{"formula": "LiNbN2", "sg": "R-3m", "xc": "PBEsol", "remark": "doubtful: it includes the strain energy of another functional's geometry", "ΔH_f [eV atom⁻¹]": -1.07}
{"formula": "ScAsGa4Al2N8", "sg": "I-4m2", "xc": "PBEsol", "remark": "doubtful: it includes the strain energy of another functional's geometry", "ΔH_f [eV atom⁻¹]": -0.81}
{"formula": "cubic ZrO2", "xc": "rSCAN", "remark": "doubtful: it includes the strain energy of another functional's geometry", "ΔH_f [eV atom⁻¹]": -3.75, "measured": "ZrO2 (α, P21/c): formation enthalpy -1097.5 kJ/mol (298 K)"}
{"formula": "Cd7MgSe8", "sg": "P3m1", "xc": "PET-OMat-S (machine-learned potential)", "ΔH_f [eV atom⁻¹]": -0.70}
{"formula": "cesium thallium fluoride CsTlF2", "sg": "P4/mmm", "xc": "LDA", "ΔH_f [eV atom⁻¹]": -2.28}
{"formula": "PbCaV2O6", "sg": "P4/mmm", "xc": "PBEsol", "remark": "doubtful: it includes the strain energy of another functional's geometry", "ΔH_f [eV atom⁻¹]": -2.59}
{"formula": "GeTiCSn", "sg": "Pmm2", "xc": "PET-OMat-S (machine-learned potential)", "ΔH_f [eV atom⁻¹]": 0.33}
{"formula": "cadmium indium aluminum selenide CdInAlSe4", "case": "2D sheet", "xc": "PBE", "ΔH_f [eV atom⁻¹]": -0.61}
{"formula": "HfSi3O8", "sg": "C2/m", "xc": "SevenNet-0 (machine-learned potential)", "ΔH_f [eV atom⁻¹]": -2.75}
{"formula": "Mn-Fe-Pd compound MnFePd", "sg": "P3m1", "xc": "PBEsol", "remark": "not the ground state", "ΔH_f [eV atom⁻¹]": 0.17}
{"formula": "ordered Mg0.75Hg0.25O", "sg": "Cm", "xc": "MACE-MPA-0 (machine-learned potential)", "ΔH_f [eV atom⁻¹]": -2.12}
{"formula": "calcium bismuth tantalum oxide Ca2BiTaO6", "sg": "I4/m", "xc": "LDA", "ΔH_f [eV atom⁻¹]": -2.88}